According to DFT (r2SCAN), orthorhombic Y2Co5B4 (Fmmm, orthorhombic) has an electric field gradient (EFG) Vzz at yttrium nuclei of 10.0 ×10²¹ V/m², an EFG asymmetry parameter η at the Y site of 0.87, an electric field gradient (EFG) Vzz at boron nuclei of 0.65 ×10²¹ V/m², an EFG asymmetry parameter η at the B site of 0.42, a magnitude of the B quadrupole coupling constant of 0.634 MHz and a highest zero-field quadrupole resonance frequency of the B nuclei of 0.326 MHz. According to r2SCAN+rVV10, monoclinic Fr2N2Br (C2/m, monoclinic) has an electric field gradient (EFG) Vzz at bromine nuclei of 1.26 ×10²¹ V/m², an EFG asymmetry parameter η at the Br site of 0.97, a magnitude of the Br quadrupole coupling constant of 9.43 MHz and a highest zero-field quadrupole resonance frequency of the Br nuclei of 5.40 MHz. According to DFT (r2SCAN), tetragonal SrCa4Co2N4 (P4/ncc, tetragonal) has an electric field gradient (EFG) Vzz at strontium nuclei of 14.8 ×10²¹ V/m², an EFG asymmetry parameter η at the Sr site of 0.00, a magnitude of the Sr quadrupole coupling constant of 109 MHz, a highest zero-field quadrupole resonance frequency of the Sr nuclei of 18.2 MHz, an electric field gradient (EFG) Vzz at calcium nuclei of -3.37 ×10²¹ V/m² and an EFG asymmetry parameter η at the Ca site of 0.59. At the r2SCAN+U level, orthorhombic Sr2Ca6Mn7FeO24 (Amm2, orthorhombic) shows an electric field gradient (EFG) Vzz at strontium nuclei of 0.53 ×10²¹ V/m², an EFG asymmetry parameter η at the Sr site of 0.15, a magnitude of the Sr quadrupole coupling constant of 3.90 MHz, a highest zero-field quadrupole resonance frequency of the Sr nuclei of 0.649 MHz, an electric field gradient (EFG) Vzz at iron nuclei of 0.09 ×10²¹ V/m² and an EFG asymmetry parameter η at the Fe site of 0.28. At the DFT (r2SCAN) level, Pd2CuZn3 (P-3m1) shows an electric field gradient (EFG) Vzz at copper nuclei of 0.24 ×10²¹ V/m², an EFG asymmetry parameter η at the Cu site of 0.00, a magnitude of the Cu quadrupole coupling constant of 1.28 MHz and a highest zero-field quadrupole resonance frequency of the Cu nuclei of 0.642 MHz. At the DFT (r2SCAN) level, hexagonal Hf4SiC2As (P-6m2, hexagonal) shows an electric field gradient (EFG) Vzz at silicon nuclei of -8.21 ×10²¹ V/m², an EFG asymmetry parameter η at the Si site of 0.00, an electric field gradient (EFG) Vzz at carbon nuclei of 0.11 ×10²¹ V/m², an EFG asymmetry parameter η at the C site of 0.00, an electric field gradient (EFG) Vzz at arsenic nuclei of -2.20 ×10²¹ V/m² and an EFG asymmetry parameter η at the As site of 0.00. According to DFT (r2SCAN), monoclinic Rb6Ge2O7 (P21/c, monoclinic) has an electric field gradient (EFG) Vzz at germanium nuclei of 11.1 ×10²¹ V/m², an EFG asymmetry parameter η at the Ge site of 0.03, a magnitude of the Ge quadrupole coupling constant of 52.8 MHz and a highest zero-field quadrupole resonance frequency of the Ge nuclei of 8.80 MHz. At the r2SCAN+U level, monoclinic Cr(BF4)F (C2/c, monoclinic) shows an electric field gradient (EFG) Vzz at chromium nuclei of -4.60 ×10²¹ V/m², an EFG asymmetry parameter η at the Cr site of 0.36, a magnitude of the Cr quadrupole coupling constant of 16.7 MHz, a highest zero-field quadrupole resonance frequency of the Cr nuclei of 8.52 MHz, an electric field gradient (EFG) Vzz at boron nuclei of 0.41 ×10²¹ V/m² and an EFG asymmetry parameter η at the B site of 0.98. According to r2SCAN+U, trigonal Tl3Cd2VF9 (P-3m1, trigonal) has an electric field gradient (EFG) Vzz at cadmium nuclei of -0.29 ×10²¹ V/m², an EFG asymmetry parameter η at the Cd site of 0.00, an electric field gradient (EFG) Vzz at vanadium nuclei of 0.136 ×10²¹ V/m², an EFG asymmetry parameter η at the V site of 0.00, a magnitude of the V quadrupole coupling constant of 0.171 MHz and a highest zero-field quadrupole resonance frequency of the V nuclei of 0.037 MHz. At the DFT (r2SCAN) level, tetragonal TiVPt2 (P4/mmm, tetragonal) shows an electric field gradient (EFG) Vzz at titanium nuclei of -0.69 ×10²¹ V/m², an EFG asymmetry parameter η at the Ti site of 0.32, a magnitude of the Ti quadrupole coupling constant of 4.11 MHz, a highest zero-field quadrupole resonance frequency of the Ti nuclei of 0.872 MHz, an electric field gradient (EFG) Vzz at vanadium nuclei of -1.97 ×10²¹ V/m² and an EFG asymmetry parameter η at the V site of 0.02. According to r2SCAN+rVV10, orthorhombic BaNp2S4 (Cmcm, orthorhombic) has an electric field gradient (EFG) Vzz at barium nuclei of 7.46 ×10²¹ V/m², an EFG asymmetry parameter η at the Ba site of 0.00, a magnitude of the Ba quadrupole coupling constant of 42.6 MHz and a highest zero-field quadrupole resonance frequency of the Ba nuclei of 21.3 MHz. According to DFT (r2SCAN), Y2ZrIr3 (P-3m1) has an electric field gradient (EFG) Vzz at yttrium nuclei of -0.43 ×10²¹ V/m², an EFG asymmetry parameter η at the Y site of 0.00, an electric field gradient (EFG) Vzz at zirconium nuclei of 1.82 ×10²¹ V/m², an EFG asymmetry parameter η at the Zr site of 0.00, a magnitude of the Zr quadrupole coupling constant of 7.73 MHz and a highest zero-field quadrupole resonance frequency of the Zr nuclei of 2.32 MHz. At the DFT (r2SCAN) level, tetragonal Zr6AgAl (I4/mmm, tetragonal) shows an electric field gradient (EFG) Vzz at silver nuclei of -0.47 ×10²¹ V/m², an EFG asymmetry parameter η at the Ag site of 0.00, an electric field gradient (EFG) Vzz at aluminum nuclei of -1.41 ×10²¹ V/m², an EFG asymmetry parameter η at the Al site of 0.00, a magnitude of the Al quadrupole coupling constant of 4.99 MHz and a highest zero-field quadrupole resonance frequency of the Al nuclei of 1.50 MHz. At the DFT (r2SCAN) level, Ho3Cu4Si4 (Immm) shows an electric field gradient (EFG) Vzz at copper nuclei of -2.05 ×10²¹ V/m², an EFG asymmetry parameter η at the Cu site of 0.64, a magnitude of the Cu quadrupole coupling constant of 10.9 MHz and a highest zero-field quadrupole resonance frequency of the Cu nuclei of 5.82 MHz. At the r2SCAN+rVV10 level, orthorhombic LaAuSnTe3 (Cmcm, orthorhombic) shows an electric field gradient (EFG) Vzz at lanthanum nuclei of -5.30 ×10²¹ V/m², an EFG asymmetry parameter η at the La site of 0.27, a magnitude of the La quadrupole coupling constant of 26.4 MHz, a highest zero-field quadrupole resonance frequency of the La nuclei of 5.61 MHz, an electric field gradient (EFG) Vzz at tin nuclei of 4.78 ×10²¹ V/m² and an EFG asymmetry parameter η at the Sn site of 0.75. At the DFT (r2SCAN) level, orthorhombic La3ZnO6 (Cmc21, orthorhombic) shows an electric field gradient (EFG) Vzz at zinc nuclei of 8.18 ×10²¹ V/m², an EFG asymmetry parameter η at the Zn site of 0.48, a magnitude of the Zn quadrupole coupling constant of 24.1 MHz and a highest zero-field quadrupole resonance frequency of the Zn nuclei of 6.95 MHz.